Computed values

PBEsol predicts that the TiVMoN₃ (01-12) surface (R3, no. 146) has a surface energy γ of 3.13 J/m2. r2SCAN gives the Hf₇AsO₁₆ (101) surface (P1, no. 1) a surface energy γ of 1.20 J/m2. r2SCAN predicts that the (100) surface of Ge5Te2S8 (I-4) has a surface energy γ of 0.36 J/m2. r2SCAN gives the ordered AlAs₀.₅P₀.₅ (100) surface (P-4m2, no. 115) a surface energy γ of 0.94 J/m2. r2SCAN gives the Cu₂Mo₄O₁₃ (111) surface (P-1, no. 2) a surface energy γ of 0.33 J/m2. r2SCAN predicts that the BiOsSe (10-1) surface (P2₁/c, no. 14) has a surface energy γ of 1.13 J/m2. r2SCAN predicts that the MnCr₂N₃ (10-12) surface (P6₃22, no. 182) has a surface energy γ of 2.48 J/m2. r²SCAN+U+rVV10 gives the CuCrO₄ (001) surface (P-1, no. 2) a surface energy γ of 0.21 J/m2. r2SCAN gives the (30-1) surface of Ti3Al7 (C2/m) a surface energy γ of 1.77 J/m2. r2SCAN gives the TiNbTc (10-10) surface (P3m1, no. 156) a surface energy γ of 2.70 J/m2. r²SCAN+rVV10 predicts that the ordered In₀.₅Ga₀.₅Te (0001) surface (R3m, no. 160) has a surface energy γ of 0.12 J/m2. r2SCAN predicts that the Ta₁₀Ge₆Si (2-1-12) surface (P-31m, no. 162) has a surface energy γ of 1.85 J/m2. r2SCAN gives the (001) surface of Pd5Tl3 (Pmma) a surface energy γ of 0.98 J/m2. PBEsol predicts that the Y₂AcS₄ (001) surface (Cmcm, no. 63) has a surface energy γ of 0.73 J/m2. r²SCAN+rVV10 gives the ordered Cs₀.₂₅Rb₀.₇₅CdCl₃ (121) surface (Pm, no. 6) a surface energy γ of 0.38 J/m2. r2SCAN predicts that the Ca₇PbCu₈O₁₆ (100) surface (P4/mmm, no. 123) (remark: may be polar) has a surface energy γ of 1.15 J/m2. r2SCAN gives the Cs₂SiF₆ (331) surface (Fm-3m, no. 225) a surface energy γ of 0.17 J/m2. PBEsol predicts that the Ti₉W₉Re₈Tc₆ (111) surface (Fm-3m, no. 225) has a surface energy γ of 3.32 J/m2. r2SCAN gives the Cu₁₁Sb₃ (010) surface (Amm2, no. 38) a surface energy γ of 0.78 J/m2. r²SCAN+rVV10 predicts that the Sr₄Bi₂Te (112) surface (I-42d, no. 122) (remark: may be polar) has a surface energy γ of 0.68 J/m2. r2SCAN predicts that the MgTiOsIr (311) surface (F-43m, no. 216) has a surface energy γ of 2.42 J/m2. r2SCAN predicts that the Pb₃ZrTi₂O₉ (110) surface (Pmm2, no. 25) has a surface energy γ of 0.90 J/m2. r2SCAN gives the (105) surface of Rb3GdSc2O6 (I-42d) a surface energy γ of 0.92 J/m2. r2SCAN predicts that the Na₄Sn₂Si₃O₁₂ (10-14) surface (R-3c, no. 167) has a surface energy γ of 1.15 J/m2.